near-interface V_O, amorphous HfO₂ on 1L WSe₂, 4.6 Å into the amorphous HfO2 from interface 1, at a site bonded to 4 Hf by HSE06+D3(BJ) (remark: one site in one model; a metastable level; this method missed its lab check) => vertical level above valence band of monolayer WSe2 (charge 0 to +1) 0.57 eV, relaxation energy after the vertical transition (charge 0 to +1) 0.98 eV, mass-weighted displacement ΔQ between the charge states (+1/0) 4.0 amu^½ Å
W vacancy near the interface of h-BN on single-layer WSe₂, 3.2 Å into the monolayer WSe2 from interface 2, at a site bonded to 6 Se by HSE06+D3(BJ) (remark: one site in one model; includes a wider rearrangement of the stack; the carrier is trapped on other atoms nearby; not converged with the cell's size; this method missed its lab check) => vertical level above valence band of monolayer WSe2 (charge 0 to -1) 0.75 eV, relaxation energy after the vertical transition (charge 0 to -1) 0.16 eV, vertical level above valence band of monolayer WSe2 (charge -1 to 0) 0.47 eV, relaxation energy after the vertical transition (charge -1 to 0) 0.13 eV, mass-weighted displacement ΔQ between the charge states (0/-1) 4.2 amu^½ Å